DFT results

When the aqueous oxidation of the Ge-Ge bond of Ge(GeH3)(SiH3)(OH)-GeH3 (a cluster model of SiGe) by peracetic acid (3 further explicit waters, etchant at 1 mol/L, one-step oxidation) is calculated with ωB97M-V/SMD//B3LYP-D4 (remark: this method missed its lab check; B3LYP-D4 and ωB97M-V disagree, so the saddle may be misplaced; probably too high, as this functional overestimates saddles with a long O-O bond; ωB97M-V's barriers for Ge and SiGe are far above those from measured etch rates), the gas-phase electronic contribution to the activation free energy at 25 °C is 59.4 kJ mol⁻¹, the implicit solvation contribution to the free energy barrier at 25 °C is 12.8 kJ mol⁻¹, the zero-point energy contribution to the Gibbs free energy of activation at 25 °C is 2.5 kJ mol⁻¹, the thermal enthalpy component of the free energy barrier at 25 °C is 0.3 kJ mol⁻¹ and the entropy correction (-TΔS) to the Gibbs activation energy at 25 °C is 56.6 kJ mol⁻¹. We ran HSE06 ΔSCF on r2SCAN+rVV10 geometries on a C atom (bonded to 3 H and Si; one of 3 alike) of intact adsorbed SiMe3Cl on fluorinated monoclinic HfO2(-111) surface (18.3 F/nm²) (coverage 0.76 per nm²) (remark: not checked against measurements; the surface is metastable, as it has a lower form; a bond of the surface opens) and found that its C 1s core-level shift with respect to C bound to 3 H and Si in gaseous trimethylchlorosilane is 0.88 eV. We ran PBE0-D3(BJ) on gaseous Hf(iPr)(NMe2)3 and found that its Hf-C bond distance, center to ligand is 2.251 angstrom, its Hf-N bond distance, center to ligand is 2.024 angstrom, its IAO atomic charge at the Hf center is 1.35 e and its Bader charge of the central Hf atom is 2.37 e. When a P dopant on a Ti site in tetragonal PTO [P4mm] (with the pure elements as reservoirs) is calculated with r2SCAN with HSE06 band edges (remark: not checked against measurements), the defect formation energy with EF halfway between the VBM and CBM is 3.81 eV and the favoured charge state with the Fermi energy at the middle of the band gap is 1 e. We ran LDA on r2SCAN+rVV10 geometries on a freestanding (010)-oriented ZrO2 thin film 2 cation layers thick, cut from the ferroelectric orthorhombic Pca2_1 phase (polar axis c, in-plane lattice relaxed, with areas as cut, bare) (remark: not checked against measurements) and found that its parent bulk phase energy with the monoclinic (P21/c) bulk set to zero is 40.1 meV per cation. We ran HSE06 on r2SCAN geometries on an In atom (bonded to 5 O; 3.06 Å from the defect) at interstitial H (charge +1; as a hydroxyl; nearest metals In at 2.6 Å, Zn at 2.6 Å, In at 2.7 Å, In at 3.1 Å and In at 3.2 Å) in amorphous In-Zn-O with In:Zn = 2:1 (remark: such values missed their lab check, which had only other elements; a learned potential made the glass; includes a lasting rearrangement of the glass) and found that its C_Q(¹¹⁵In) is 276 MHz. When a Sc dopant on a Sn site in rutile stannic oxide (charge -1) is calculated with DFT (r2SCAN), the Sc self-force constant along the softest principal axis is 12.2 eV/Å², the Sc self-force constant in the principal direction of intermediate stiffness is 15.8 eV/Å² and the largest eigenvalue of the on-site force-constant matrix of Sc is 20.7 eV/Å². We ran r2SCAN+rVV10 on the reaction O-H* + MoO2Cl2 → O-MoO2Cl* + HCl at a full inhibitor layer of bis(dimethylamino)dimethylsilane (bound by SiMe2(NMe2)2 + H* → SiC4H12N* + C2H7N; 0.7 per nm²) on methylated a-SiO2 (SiOCH model) with 2.8 Si-CH3 and 1.4 OH per nm² (1.45 nm² cell) (remark: one patch of a glass that a learned potential made; the slab may have a lower form) and found that its r‡(H–Cl) for the reacting atoms is 1.45 angstrom, its r‡(Mo–O) for the reacting atoms is 2.02 angstrom, its r‡(O–H) for the reacting atoms is 1.32 angstrom and its r‡(Mo–Cl) for the reacting atoms is 2.78 angstrom.